Within transition-state theory on optB88-vdW//r²SCAN+rVV10, the reaction Si-H* + MoCl5 → Si-MoCl4* + HCl on β-Si3N4(0001) with 6.0 Si-H and 6.0 NH per nm² (1.50 nm² cell, gas at 10 Pa) (remark: r2SCAN+rVV10 missed its lab check on sticking probabilities; an approximate top, which may be no true saddle; includes a rearrangement of the surface; the adsorbed molecule has a nearly broken bond) is found to have a log10 of the forward rate constant from the adsorbed state (s⁻¹) at 250 °C of 4.7.
Within transition-state theory on r²SCAN+rVV10, the reaction Ru(EtCp)(NC4H4) → C11H12NRu* + H* (by C-H scission; Ru(EtCp)(NC4H4) = (ethylcyclopentadienyl)(pyrrolyl)ruthenium) at a full inhibitor layer of butanethiol (bound by BuSH → C4H9S* + ½ H2; 6.1 per nm²), less one molecule per cell, on pristine Cu(111) (1.48 nm² cell, gas at 10 Pa) (remark: not checked against measurements; with estimated vibrations) is found to have an Arrhenius activation energy of the surface reaction starting from the adsorbed state at 250 °C of 2.66 eV, a log10 of the prefactor of the reaction from the adsorbed state in s⁻¹ at 250 °C of 13.6, a log10 of the forward rate constant from the adsorbed state (s⁻¹) at 250 °C of -12.0, a lg(k_rev/s⁻¹), T = 250 °C of 7.1 and a lg of the reactive collision probability at the surface at 250 °C of -25.0.
Hf(NO3)4 adsorbed on a full inhibitor layer of butanethiol (bound by BuSH → C4H9S* + ½ H2; 6.1 per nm²) on pristine W(110) (1.48 nm² cell) was studied in transition-state theory on r²SCAN+rVV10 (remark: not checked against measurements; the adsorbed precursor is ionized, so this holds only at about one per cell; with estimated vibrations), where its Arrhenius activation energy of molecular desorption at 250 °C equals 0.74 eV, its log10 of the prefactor of molecular desorption in s⁻¹ at 250 °C equals 17.7, its 150 °C rate constant for desorption as the intact molecule, as log10(k/s⁻¹) equals 8.8, its 250 °C rate constant for desorption as the intact molecule, as log10(k/s⁻¹) equals 10.5 and its 350 °C rate constant for desorption as the intact molecule, as log10(k/s⁻¹) equals 11.7.
Within optB88-vdW//r²SCAN+rVV10, the reaction O-H* + Ru(EtCp)(NC4H4) → O-Ru(EtCp)* + pyrrole (Ru(EtCp)(NC4H4) = (ethylcyclopentadienyl)(pyrrolyl)ruthenium) at a full inhibitor layer of (dimethylamino)trimethylsilane (bound by SiMe3(NMe2) + H* → SiC3H9* + C2H7N; 2.8 per nm²) on a-SiO2 slab with 4.1 surface OH per nm² (1.45 nm² cell) (remark: not checked against measurements; one patch of a glass that a learned potential made; the slab has a lower form) is found to have a transition-state level, with the zero of energy at the separated reactants of -0.07 eV, an activation barrier from the adsorbed state of 0.78 eV, a shift of the transition-state energy by the inhibitor, inhibited less uninhibited surface, each at its best site of 0.71 eV and a reaction energy to the fully separated products, referenced to the separated reactants of 0.93 eV.
Within r²SCAN+rVV10, the reaction [C4H9S]* + MoO2Cl2 → Cl* + [C4H9S]MoO2Cl at a full inhibitor layer of butanethiol (bound by BuSH → C4H9S* + ½ H2; 5.0 per nm²), less one molecule per cell, on Mo(110)-(2×1)-O (0.5 ML, threefold hollow sites) (1.82 nm² cell) (remark: not checked against measurements; from a constrained structure, not a true saddle; the products lie above the transition state; the reference layer relaxed to a lower form; the top may be a constrained point on the way into the layer) is found to have a transition-state level, with the zero of energy at the separated reactants of -0.39 eV.
The reaction C5H13O3Si* + H2 → C5H14O3Si + H* at a full inhibitor layer of trimethoxy(propyl)silane (bound by Si(nPr)(OMe)3 + H* → SiC5H13O2* + CH4O; 2.0 per nm²) on amorphous WO3 with 4.1 OH per nm² (a model of tungsten's native oxide) (1.46 nm² cell, gas at 10 Pa) was studied in transition-state theory on ωB97M-V//r²SCAN+rVV10 (remark: r2SCAN+rVV10 missed its lab check on layers' densities and losses; one patch of a glass that a learned potential made; the reference surface relaxed to a lower form), where its lg(k_rev/s⁻¹), T = 250 °C equals 4.8, its log10 k in s⁻¹ for the product desorption step at 250 °C equals 12.5 and its lg of the reactive collision probability at the surface at 250 °C equals -24.4.
Within optB88-vdW//r²SCAN+rVV10, tricarbonyl(trimethylenemethane)ruthenium adsorbed on (2×1)-reconstructed Si(100) with each dimer capped by one OH and one H (OH groups all on the same side of the row) (1.18 nm² cell) (remark: not checked against measurements) is found to have an E_ads of the molecule (negative = bound) of -0.68 eV.
The reaction HfCl4 → HfCl3* + Cl* at a full inhibitor layer of butanethiol (bound by BuSH → C4H9S* + ½ H2; 5.7 per nm²) on (0001)-oriented Ru with a (2×2) superstructure of hcp-bound O (one O per four surface Ru atoms) (1.76 nm² cell) was studied in r²SCAN+rVV10 (remark: not checked against measurements; the inhibitors move aside, over an unknown barrier), where its reaction energy with the products still adsorbed, referenced to the separated reactants equals 1.02 eV.
MoOCl4 adsorbed on TiN(111):NH (one NH in each N site of the next layer to grow) (0.93 nm² cell) was studied in r²SCAN+rVV10 (remark: not checked against measurements; crowded by its periodic images; the adsorbed molecule is an ion), where its E_ads of the molecule (negative = bound) equals -2.89 eV.
Within RPBE//r²SCAN+rVV10, pentakis(dimethylamido)tantalum adsorbed on clean c-TaN(100), distorted (1.54 nm² cell) (remark: not checked against measurements; its electronic state is in doubt; the adsorbed molecule has a nearly broken bond; the ideal slab's distortion is peculiar to this cell) is found to have an E_ads of the molecule (negative = bound) of 1.14 eV.
The reaction O-[C3H9Si]* + InCp → O-In* + [C3H9Si]C5H5 (InCp = (cyclopentadienyl)indium) at a full inhibitor layer of (dimethylamino)trimethylsilane (bound by SiMe3(NMe2) + H* → SiC3H9* + C2H7N; 2.7 per nm²) on a-Al2O3 slab with 7.2 surface OH per nm² (1.11 nm² cell) was studied in rev-vdW-DF2//r²SCAN+rVV10 (remark: not checked against measurements; one patch of a glass that a learned potential made; the slab has a lower form), where its reaction energy with the products still adsorbed, referenced to the separated reactants equals 1.11 eV and its reaction energy to the fully separated products, referenced to the separated reactants equals 1.67 eV.
Within transition-state theory on rev-vdW-DF2//r²SCAN+rVV10, the reaction [C4H9S]* + MoO2Cl2 → Cl* + [C4H9S]MoO2Cl* at a full inhibitor layer of butanethiol (bound by BuSH + OH* → C4H9S* + H2O; 3.0 per nm²) on hydroxylated monoclinic ZrO2 (-111) surface with a bridging OH density of 4.5 nm⁻² (1.33 nm² cell, gas at 10 Pa) (remark: not checked against measurements; from a constrained structure, not a true saddle; in the adsorbed product the ligand only bridges to the surface; no saddle was found; the product can fall back, so it assumes a further step that takes 1 s; with estimated vibrations) is found to have a log10 of the net rate per site in s⁻¹ at 250 °C, ignoring competing reactions of 1.6, a log10 of the net rate per site in s⁻¹ at 400 °C, ignoring competing reactions of -0.1 and a log10 of the net rate per site in s⁻¹ at 550 °C, ignoring competing reactions of -2.7.
The reaction O-H* + HfCl4 → O-HfCl3* + HCl at a full inhibitor layer of pivalic acid (bound by tBuCOOH + OH* → C5H9O2* + H2O; 3.3 per nm²), less one molecule per cell, on a-HfO2 slab with 6.7 surface OH per nm² (1.19 nm² cell) was studied in ωB97M-V//r²SCAN+rVV10 (remark: not checked against measurements; one patch of a glass that a learned potential made), where its reaction energy to the fully separated products, referenced to the separated reactants equals -0.77 eV.
Within transition-state theory on HSE06-D3(BJ)//r²SCAN+rVV10, the reaction MoH(C5H5)2* + H2 → MoH2(C5H5)* + CpH on amorphous Ta2O5 with 4.7 OH per nm², carrying the product of O-H* + MoCp2H2 → O-MoH(C5H5)2* + H2 (1.27 nm² cell, gas at 10 Pa) (remark: not checked against measurements; its electronic state is in doubt; one patch of a glass that a learned potential made; the precursor's own reaction is doubtful; the slab has a lower form) is found to have a log10 of the net rate per site in s⁻¹ at 150 °C, ignoring competing reactions of -21.4, a log10 of the net rate per site in s⁻¹ at 250 °C, ignoring competing reactions of -16.8, a log10 of the net rate per site in s⁻¹ at 350 °C, ignoring competing reactions of -13.7 and a log10 of the net rate per site in s⁻¹ at 450 °C, ignoring competing reactions of -11.5.
Within transition-state theory on rev-vdW-DF2//r²SCAN+rVV10, the reaction Ru(dmbd)(CO)2* + H2 → Ru(dmbd)(CO)2(H2) (which leaves the surface) on amorphous MoO3 with 4.1 OH per nm² (a model of molybdenum's native oxide), carrying the product of Ru(dmbd)(CO)3 → Ru(dmbd)(CO)2* + CO (1.46 nm² cell, gas at 10 Pa) (remark: not checked against measurements; a lower path may exist; a spin crossing wasn't calculated; no saddle was found; one patch of a glass that a learned potential made; the precursor's own reaction is doubtful) is found to have a lg of the reactive collision probability at the surface at 250 °C of -9.4.
Within transition-state theory on r²SCAN+rVV10, the reaction [C3H9O3Si]* + Ru(tmm)(CO)3 → [C3H9O3Si]Ru(tmm)(CO)2* + CO (Ru(tmm)(CO)3 = tricarbonyl(trimethylenemethane)ruthenium) at a full inhibitor layer of trimethoxy(propyl)silane (bound by Si(nPr)(OMe)3 → SiC6H15O3* + ½ H2; 1.4 per nm²) on pristine Co(0001) (1.47 nm² cell, gas at 10 Pa) (remark: not checked against measurements; an upper limit; from a constrained structure, not a true saddle; the true top may be higher; with estimated vibrations) is found to have a log10 of the prefactor of the reaction from the adsorbed state in s⁻¹ at 250 °C of 12.5 and a log10 of the forward rate constant from the adsorbed state (s⁻¹) at 250 °C of -9.1.
Within r²SCAN+rVV10, the reaction Ge-H* + Ru(dmbd)(CO)3 → Ge-Ru(CO)3(dmbd·H)* (Ru(dmbd)(CO)3 = tricarbonyl(2,3-dimethylbutadiene)ruthenium) on Si0.5Ge0.5(100)-(2×1), with one H on each dimer atom (1.22 nm² cell) (remark: this method missed its lab check on barriers; one random arrangement of the alloy; the saddle may be that of another motion) is found to have an activation barrier from the adsorbed state of 1.39 eV and a transition-state level, with the zero of energy at the separated reactants of 0.82 eV.